DFT results

crystal; case; functional; remark; initial-state O 1s core-level shift (CLS) from the mean O binding energy in the defect-free film [eV]; O 1s binding energy shift in the initial-state approximation, relative to the same atom without the defect [eV]
amorphous In-Ga-O with In:Ga = 2:1; "O atom (bonded to 1 In and 2 Ga; 2.93 Å from the defect) at interstitial H (charge +1; as a hydroxyl; nearest metals Ga at 2.4 Å, Ga at 2.4 Å, Ga at 2.4 Å, In at 2.8 Å and In at 2.9 Å)"; r2SCAN meta-GGA; "not checked against measurements; a learned potential made the glass; without the cell's charged background, about 0.2 eV higher per unit of positive charge; with the core hole its sign may differ"; 0.21; 0.25